Ni7Si (space group P-6m2, #187) by DFT-HSE06 -> calculated VBM–CBM gap 0.00 eV
NbZr2TiN2 (space group Amm2), on the lattice of HfZr2TiN2 by DFT-r2SCAN -> calculated VBM–CBM gap 0.00 eV
Ti3TaSi4C8 (space group R3m, #160), at p = 2 GPa by DFT-HSE06 -> calculated VBM–CBM gap 0.00 eV
Ga2Ru3B2 (space group Cmmm, #65), +1.2% [001] uniaxial strain by DFT-PBEsol -> calculated VBM–CBM gap 0.00 eV
NbY3O7 (space group Cmcm, #63) by DFT-r2SCAN -> calculated VBM–CBM gap 3.33 eV
Sc2Zn2S2Se3 (space group P-3m1, #164), at the lattice parameters of Zn2Al2S2Se3 by HSE06+D3(BJ) -> calculated VBM–CBM gap 1.11 eV
CdSnO3 (cadmium metastannate) (space group R-3, #148), R-3 ordered phase, 62% dissimilar pairs by HISS -> calculated VBM–CBM gap 1.82 eV [measured: CdSnO3 (perovskite): band gap 3.0 eV]
C14H12O8S4 (space group P-1), +0.5% uniaxial strain along [001] by DD-r²SCANH -> calculated VBM–CBM gap 2.77 eV
GaCuOS (space group P21/c, #14) by M06-HF -> calculated VBM–CBM gap 7.57 eV
Bi3InSTe5 (space group Cm, #8) by r²SCAN+rVV10 -> calculated VBM–CBM gap 1.13 eV
GaCd2LiSe3S (space group P1, #1) by DFT-PBEsol -> calculated VBM–CBM gap 0.93 eV
CBrF3 (trifluorobromomethane) (space group Cmc21, #36) by HSE06+D3 -> calculated VBM–CBM gap 6.66 eV
AlGa5B2N8 (space group P3m1, #156), at p = 12 GPa by CAM-B3LYP -> calculated VBM–CBM gap 7.56 eV
Sn2CdMgSb4 (space group I-4, #82) by DFT-HSE06 -> calculated VBM–CBM gap 0.56 eV
AlPt2Cr (space group P4/mmm, #123), at the lattice parameters of CrPt2Ga by MS2 -> calculated VBM–CBM gap 0.00 eV
Pd6MnTa (space group P4/mmm, #123), at p = 15 GPa by DFT-HSE06 -> calculated VBM–CBM gap 0.00 eV
MoWCd2N4 (space group P-6m2, #187) by DFT-r2SCAN -> calculated VBM–CBM gap 0.00 eV
CoFeY2Ge4 (space group C2, #5), (001) plane strained biaxially by +2.25%, remaining dimensions unchanged by DFT-HSE06 -> calculated VBM–CBM gap 0.00 eV
ordered VS1.5Se0.5 (space group P3m1, #156) by r²SCAN+rVV10 -> calculated VBM–CBM gap 0.00 eV
Cu2LiNa2FrP2 (space group C2/m, #12), at p = 4 GPa by MN15-L -> calculated VBM–CBM gap 0.42 eV
ordered Sr0.5Ca0.5F2 (space group P4/mmm, #123), (001) plane strained biaxially by -3%, remaining dimensions unchanged by DFT-HSE06 -> calculated VBM–CBM gap 9.28 eV
Bi4Cd5Sr (space group P-3m1, #164), +1% axial strain along [11-20] at fixed cross-section by DFT-HSE06 -> calculated VBM–CBM gap 0.00 eV
UBa2Na2O2S4 (space group P-1, #2), +3.6% [001] uniaxial strain by r²SCAN+D3(BJ) -> calculated VBM–CBM gap 1.39 eV
ordered NbS1.5Te0.5, sheet, +1.6% uniaxial strain along the shortest lattice vector, other dimensions fixed by DFT-r2SCAN -> calculated VBM–CBM gap 0.00 eV